Calculated properties

ScN (scandium nitride) (Fm-3m, cubic), under [111] uniaxial tensile stress
functional: r2SCAN meta-GGA
remark: past the first instability in r2SCAN
Sc-N bond length (most elongated bond of this type) under a tensile strain of 40%: 2.583 angstrom
Sc-N bond length (most elongated bond of this type) under a tensile strain of 42.5%: 2.607 angstrom
Sc-N bond length (most elongated bond of this type) under a tensile strain of 45%: 2.629 angstrom